Calculations on MgNiInTaO₆ (space group R3) with HSE06 yield a calculated band gap of 4.8 eV.

With r²SCAN, we obtain for a dilute Cu solute in MgTi4C3N2 (space group P3m1) a heat of solution of Cu of 0.79 eV, a heat of solution of Cu at saturation of 0.91 eV, a change of volume by one atom of Cu of 7.1 Å³ and an excess of the heat at saturation over that from the element of 0.12 eV.